Calculated properties

DD-PBE0 on HSE06 geometries predicts that Pt on Mg's site in MgO (Fm-3m) (charge +1, spin 1/2, about D4h symmetry, nucleus: O with 5 Mg at 2.02 to 2.11 Å and 1 Pt at 2.26 Å, 2.26 Å from the atom with the most spin, mean of 2 alike) has a Fermi contact hyperfine coupling a_iso of ¹⁷O of -102 MHz, an anisotropic ¹⁷O hyperfine coupling constant b (A∥ = a + 2b) of -26.7 MHz, a ¹⁷O quadrupole coupling constant of -2.84 MHz and a Voronoi spin population of the atom of 0.156 electrons.
LDA on r2SCAN+rVV10 geometries gives a freestanding (101)-oriented ZrO2 thin film 8 cation layers thick, cut from the ferroelectric orthorhombic Pca2_1 phase (1×2 slab, polar c axis, 3 added F⁻ at the positive face and as many F on O sites at the negative face per 74 Å² cell) (remark: not checked against measurements) an E_vac(P+ face) − E_vac(P− face) of 0.11 eV.
harmonic transition-state theory on r2SCAN+rVV10//rev-vdW-DF2 predicts that the reaction Ni(CH2CHCH2)(Cp)* → Ni(Cp)* + CH2CHCH2* on Ni-terminated δ-Ni2Si(100) (axes b < a < c) precovered with 1.9 CH2CHCH2 per nm² (slab area 1.05 × 10⁻¹⁴ cm² per cell) (remark: the same calculation in rev-vdW-DF2 missed its lab check on clean surfaces' barriers; the layer rearranges into a higher form than its reference, and a lower one may exist; no saddle was found on the path; may be too fast, as any rise to the separated fragments isn't counted) has a decadic logarithm of the reactive sticking coefficient at 300 °C in the absence of blocking by the layer of 0.0.
r2SCAN predicts that an In atom (bonded to 5 O; to 6 O without the defect; 2.81 Å from the defect) at an O vacancy holding two H (charge 0; as two H on metals; the missing O was bonded to 2 In, 1 Ga and 1 Zn; nearest metals Zn at 1.7 Å, Ga at 2.0 Å, In at 2.8 Å, In at 2.8 Å and In at 3.2 Å) in amorphous oxide with a metal composition of In:Ga:Zn = 3:2:1 (remark: not checked against measurements; a learned potential made the glass; includes a lasting rearrangement of the glass; with the core hole its sign may differ) has an initial-state ΔBE(In 1s) vs. the In mean in the defect-free film of 0.53 eV and an initial-state indium 1s core-electron binding energy minus that of the same atom without the defect of 0.15 eV.
binary-encounter-Bethe (BEB) theory on G0W0 levels//ωB97X-D3(BJ) predicts that gaseous CuCp(NH3) (name: ammine(cyclopentadienyl)copper) (remark: not checked against measurements) has a total electron ionization cross section at 8 eV of 0.376 Å², a total electron ionization cross section at 10 eV of 1.22 Å², a total electron ionization cross section at 12 eV of 2.16 Å², a total electron ionization cross section at 15 eV of 4.38 Å², a total electron ionization cross section at 20 eV of 8.14 Å² and a total electron ionization cross section at 30 eV of 13.9 Å².
HSE06 ΔSCF predicts that an O atom (bonded to 1 Ga at 1.80 Å, 1 Hf at 1.98 Å and 1 In at 2.23 Å; 2.2 Å from the defect's centre; 0.8 Å into the amorphous InGaZnO4 from the interface) at an O vacancy (charge +2; 0.9 Å into the amorphous InGaZnO4 from the interface) in a stack of amorphous HfO2 on an amorphous InGaZnO4 substrate (remark: atoms' shifts narrowly missed their lab check; one small model of the interface; includes a wider rearrangement of the stack) has an EB − ⟨EB⟩ for O 1s (average taken inside the amorphous InGaZnO4 without the defect) of 0.23 eV.
PBEsol gives one Bi adatom at the A step of Hf(0001), the step with a square microfacet a dNN(Hf) at the step foot of 3.05 Å and an absolute value of the Hirshfeld magnetic moment at the step's foot of 0.00 μB.
r2SCAN+rVV10 gives RP Ba4Hf3O10 (I4/mmm film, (001) orientation, biaxial strain of 0%, a ≤ b along the ideal Ruddlesden-Popper axes) (remark: this method missed its lab check; r2SCAN+rVV10 missed a lab check of how strain shifts anatase's soft mode) a soft-mode frequency along the a axis of 114 cm^-1, a b-axis soft-mode frequency of 114 cm^-1, a frequency of the soft mode polarized along c of 126 cm^-1, a soft-mode dielectric strength normalised to the sum over all polar phonons (E ∥ a) of 0.35, a fraction of the b-axis ionic permittivity due to the soft mode of 0.35 and a fraction of the c-axis ionic permittivity due to the soft mode of 0.29.
PBE0-D4//rev-vdW-DF2 gives gaseous AlC9H23N2O in the saturated vapor over solid Al2(C7H17N2O)2(Me)4 (C7H17N2O has SMILES CN(C)CC([O-])CN(C)C) (hypothetical molecular crystal, packing as in the In analogue, space group P-1, 1 formula unit per primitive cell, disorder removed by choosing one ordered arrangement) (remark: the same calculation in rev-vdW-DF2 missed its lab check on differences between like compounds; melting and decomposition are ignored; this method overstates metal-organics' vapor pressures, on average over tenfold) a vapor mole fraction yi at P_sat = 1 Torr of 0.00033.
PBE0-D3(BJ)//ωB97X-D3(BJ) predicts that the bimolecular gas-phase exchange MoBr4 + BCl3 → MoBr3Cl + BBrCl2 (remark: not checked against measurements; one step's saddle wasn't found in DFT) has a H(TS) − H(separated reactants) at 298 K for triplet step 2 of 2 of 16.0 kJ mol⁻¹.
r2SCAN with half a core hole gives an O atom (neighbours Zn at 1.92 Å (which has 4 O), Zn at 2.01 Å (4 O), Zn at 2.03 Å (4 O), Zn at 2.18 Å (5 O)) in amorphous oxide of In and Zn in the atomic ratio 1:5 (pristine, quenched model 5, 1 eV broadening, energies calibrated against the measured ZnO peak) (remark: such values missed their lab check; a learned potential made the glass) an O K-edge absorption onset at a cross section of 0.25 Mb of 531.32 eV, a normalized first moment of the O K-edge XAS spectrum over 528–548 eV of 538.72 eV, a 1st peak energy in O K-XANES (of 4 peaks) of 535.2 eV, a hν at the 2nd of 4 O K-edge absorption maxima of 537.5 eV, a position of the 3rd of 4 oxygen K-edge X-ray absorption peaks of 542.2 eV and a position of the 4th of 4 absorption peaks at the O K edge of 545.1 eV.
r2SCAN predicts that an ordered alloy formed by replacing 1 out of every 16 Cu atoms with La in copper (Cu) (Fm-3m) (neutral Cu15La cell of space group Im-3m, uniaxial tension along [110], other stress components relaxed) (remark: not checked against measurements; so low a stress is rough, and there may be a later peak; earlier instabilities weren't tested) has a tensile σ_ideal (first true-stress peak) of 1.49 GPa, a nominal tensile strain at the stress maximum of 4.4 % and a Δσ_ideal/σ_ideal(pure host) of -72.6 %.
a mean-field microkinetic model on RPBE//rev-vdW-DF2 (worse than guessing on published processes) gives thermal rhodium ALD on Rh(100) (pulse sequence: CpRh(CH2=CHCH=CH2) → O2 → H2) (doses: 10 Pa for 2 s then 100 Pa for 10 s then 100 Pa for 10 s, with 5 s purges) (remark: this model missed its lab check; the precursor already loosens a ligand as it lands; the model has no sink for the precursor's carbon, so any that stays limits growth; saturation is unsure, as dense layers rebuild the surface; self-limited growth) a net Rh GPC at 200 °C of 1.0 atoms/nm² and a net Rh GPC at 300 °C of 0.92 atoms/nm².
PBE0-D3(BJ)/SMD//B3LYP-D4 predicts that the aqueous HF etch reaction that breaks the Ga-O bond of [Ga(OH)3-OSi(OH)3]⁻ (Ga-silicate model cluster) (alternative path (not the lowest found) with the incoming ligand adding to the metal first, 3 extra explicit waters, 1 M etchant) (remark: this method missed its lab check; the metal has fewer neighbors than in many solids, so may react far more easily than its film; the metal may hold too few waters; ωB97M-V's barriers on metals are below measured ones; forms with a further bridge, which can be much lower, were left out) has an activation free energy at 25 °C (largest rise from the reactants or any earlier minimum) of 60.4 kJ mol⁻¹.
RPBE on r2SCAN geometries predicts that a Fe_N center in tungsten mononitride (WN) (Pm-3m) has an atomic magnetic moment of iron of 2.38 μB.
r2SCAN gives an O atom (bonded to 4 Zn; 2.93 Å from the defect) at interstitial H (charge -1; as a hydroxyl; nearest metals Zn at 2.3 Å, Zn at 2.3 Å, Ga at 2.4 Å, Zn at 2.4 Å and Zn at 2.6 Å) in amorphous oxide of Ga and Zn in the atomic ratio 1:5 (remark: such values missed their lab check; a learned potential made the glass; it may ionize in a larger cell; metals trap two of the electrons, and in HSE06 such forms are almost never as stable as charge +1) a ¹⁷O QCC (C_Q) of 1.71 MHz and a η (EFG) of 0.47.
r2SCAN-D4/SMD//B3LYP-D4 predicts that Ge–O bond cleavage in Ge(OH)3-OH by HF with H3O⁺ in aqueous solution (associative mechanism, 3 additional explicit waters, preformed etchant complex at 1 mol/L) (remark: this method missed its lab check) has an activation free energy at 25 °C (largest rise from the reactants or any earlier minimum) of 26.5 kJ mol⁻¹ and a log₁₀(k_TST/s⁻¹) per bond (25 °C, [preassociated etchant] = 1 M) of 8.1.
RPBE on r2SCAN+rVV10 geometries predicts that a short-circuited TiN(111)/Al0.67Sc0.33N(0001)/TiN(111) capacitor with a wurtzite film and Ti-terminated electrodes (8 ML (cation planes), minority cation in zigzag chains, rocksalt TiN strained in-plane to the film, sharp interfaces, single domain, interfacial metal layer of the top electrode replaced by Pt, P pointing away from the top interface) (remark: not checked against measurements; the electrode is strained by up to 5.6%; an electrode reconstructed) has an Ez in the film (+z along the out-of-plane polarization) of 0.1 MV/cm.
rev-vdW-DF2 predicts that CH3CH2I* → CH2CH2I* + H* on Ir(111) precovered with 2.9 CH2CHCH2/nm² (slab area 1.03 × 10⁻¹⁴ cm² per cell) (remark: this method missed its lab check on clean surfaces' barriers; the layer rearranges into a higher form than its reference, and a lower one may exist; further bonds break past the saddle) has an activation energy (Ea) relative to the adsorbed reactant state of 0.34 eV, an ETS − E(separately adsorbed products) of 0.31 eV and an ETS(covered) − ETS(clean), both relative to the gas phase of 0.47 eV.
LAK on r2SCAN geometries gives a Ga atom (neighbours O at 1.78, 1.85 and 1.86 Å; H at 1.57 Å; nearest metal Zn at 2.83 Å; 1.57 Å from the defect) at an O vacancy holding two H (charge 0; as two H on metals; the missing O was bonded to 2 Ga and 1 Zn; nearest metals Ga at 1.7 Å, Zn at 1.8 Å, Ga at 2.1 Å, Ga at 3.0 Å and Ga at 3.3 Å) in amorphous oxide of Ga and Zn in the atomic ratio 2:1 (remark: such values missed their lab check; a learned potential made the glass) a ⁷¹Ga quadrupole coupling C_Q (eQV_zz/h) of 15.2 MHz and a η (EFG) of 0.77.
PBEsol gives In-doped SrZrO3 perovskite with 1 In on Zr sites and 1 interstitial hydrogen per 8 f.u. (lowest-energy configuration found, zero stress, space group P1, pseudocubic axes with a ≤ b ≤ c) (remark: not checked against measurements; the cell is polar, so this may be a frozen ferroelectric's response; includes local shifts around the defects) a polarization estimated from nominal ionic charges of 2.1 μC/cm².
RPBE on r2SCAN geometries predicts that vacancy-assisted K migration in nickel monoaluminide (NiAl) (Pm-3m) (substitutional on the Ni site, paired with V_Ni) (remark: the same calculation in r2SCAN missed its lab check; may not be converged with the cell's size; an upper bound) has a diffusion activation energy at constant vacancy concentration of 2.20 eV.
r2SCAN+rVV10 on rev-vdW-DF2 geometries predicts that an ordered monolayer of the carboxylic acid C11H5F17O2 (R-COOH → RCOO* + ½ H2, R = 1H,1H,2H,2H-perfluorodecyl) on bare Nb(110) substrate (2.61 molecules per square nanometre, with 1 in the computational cell) (remark: this kind of calculation missed its lab check; such changes were mostly too negative; a carboxylate has bent over, and binds through its carbon too) has a coating-induced work function change of -0.09 eV.
rev-vdW-DF2 gives one Pd atom filling a single Cu vacancy 3.5 Å beneath the Al-terminated (001) facet of CuAl2 (θ) (remark: this method missed its lab check on pure metals) a substitutional energy of Pd at the Cu site (μ_Pd and μ_Cu from the pure solids) of -1.23 eV.
transition-state theory with Eckart tunneling on ωB97M-V//ωB97X-D3(BJ) predicts that the gas-phase abstraction by atomic O from Co(tmeda)Cl2, giving Co(CH3N(CH2)CH2CH2N(CH3)CH3)Cl2 and OH (tmeda: tetramethylethylenediamine) (remark: not checked against measurements; a far lower saddle may exist; overstated, as the saddle lies below the reactants; the pair may be trapped as a complex) has a high-pressure-limit log10 reaction probability per collision at 100 °C on the quartet surface of 0.0, a high-pressure-limit log10 reaction probability per collision at 200 °C on the quartet surface of -0.2, a high-pressure-limit log10 reaction probability per collision at 300 °C on the quartet surface of -0.6 and a high-pressure-limit log10 reaction probability per collision at 400 °C on the quartet surface of -1.1.
rev-vdW-DF2 gives the band of the bend of OH bonded to Si and Sn (one mode per cell) at the reacting site after the step Sn-O-H* + HfCl4 → Sn-O-HfCl3* + HCl (earlier: SnCl4 binds at O-H and loses Cl as HCl, then H2O replaces the grafted group's Cl with OH, releasing HCl (three times)) on OH-terminated α-cristobalite SiO2(101) with 4.9 single Si-OH groups per nm² (computational cell 1.6 nm² in area) (remark: not checked against measurements; the product may have lower forms) an IR intensity per cell with the field normal to the surface of 85 km/mol.
HSE06-D3(BJ) on r2SCAN+rVV10 geometries gives monolayer SnSSe on monolayer ZrSe2, S-Sn-Se from the bottom, in AbC BcA stacking (stacking listed bottom to top, anions in uppercase, layers strained to a common in-plane lattice constant) (remark: not checked against measurements) a dipole potential step (upper vacuum relative to lower vacuum) of 243.4 mV.
LDA predicts that SrZrO3 perovskite containing 1 zirconium vacancy and 2 oxygen vacancies per 8 formula units (stress-free P1 cell, most stable ordering found, pseudocubic frame with a ≤ b ≤ c, single-domain state at 0 K, strain held fixed) (remark: the same calculation in r2SCAN+rVV10 missed its lab check; the perovskite cell is partly reconstructed) has a Tr(ε_static)/3 of 19.7, a static εr (E ∥ a) of 16.5, a static εr along b of 20.5 and a static εr along c of 22.2.
ωB97M-V/SMD//B3LYP-D4 gives solution-phase Si–Cl scission by H3PO4 (halogen-etched silicon model cluster Si(SiH3)3–Cl, water as solvent) (3 extra explicit H2O, [etchant] = 1 M, associative pathway) (remark: this method missed its lab check; no saddle was found, so a constrained structure stands in for it) a Gibbs free energy of TS2 (Si–Cl bond cleavage) relative to the separated reactants at 25 °C of 52.3 kJ mol⁻¹.
HSE06 + one-dimensional multiphonon theory gives Si on Ga's site next to Zn on Ga's site in InGaZnO4 (P2/m) (with its cations ordered, net spin 1 μB at charge +1 and 0 μB at charge 0) (remark: other routes probably dominate; such values missed their lab check badly, and real capture can be far faster) a direct multiphonon electron capture cross-section at 300 K, charge state +1 of 8.4e-22 cm², a direct multiphonon electron capture cross-section at 150 K, charge state +1 of 2.6e-23 cm², a direct multiphonon electron capture cross-section at 450 K, charge state +1 of 1.1e-20 cm², a direct multiphonon electron capture coefficient at 300 K for the defect in charge state +1 of 2e-14 cm³/s and an apparent activation energy for thermally activated electron capture, from σn(T) near 300 K, capture at charge +1 of 0.16 eV.
r2SCAN+rVV10 predicts that a 6-layer WS2 film with layer sequence AbA BcB AbA BcB CaC BcB (anion sites in capitals, lettered from the bottom) (atomic planes listed from the bottom, A/B/C for anions and a/b/c for cations) (remark: not checked against measurements) has a difference in mean electrostatic potential at the atomic sites (layer 2 minus layer 1, counted from the bottom) of -45.9 mV, a net electron transfer from layer 1 to the overlying layer 2 of 1.65 ×10¹² cm⁻², a difference in mean electrostatic potential at the atomic sites (layer 3 minus layer 2, counted from the bottom) of 54.8 mV, a net electron transfer from layer 2 to the overlying layer 3 of -1.74 ×10¹² cm⁻², a difference in mean electrostatic potential at the atomic sites (layer 4 minus layer 3, counted from the bottom) of -55.1 mV and a net electron transfer from layer 3 to the overlying layer 4 of 1.73 ×10¹² cm⁻².
DD-RSH-CAM predicts that Be on Zn's site in Zn4SeS3 (P-43m) (an ordered alloy) has an only stable charge state q of 0.00 e.